Computed values

We ran RPBE against the same mixture relaxed again on CuBeGaSe3 (Cm) (compare: mixture) and found that its E_RPBE(compound) − E_RPBE(competing-phase mixture) is 31 meV/atom. When Hf2ZrC2 (R-3m) (compare: mixture) is calculated with RPBE against the same mixture relaxed again, the E_RPBE(compound) − E_RPBE(competing-phase mixture) is 42 meV/atom. When Cu2MgO3 (#59) (compare: mixture) is calculated with RPBE against the same mixture relaxed again, the E_RPBE(compound) − E_RPBE(competing-phase mixture) is 41 meV/atom.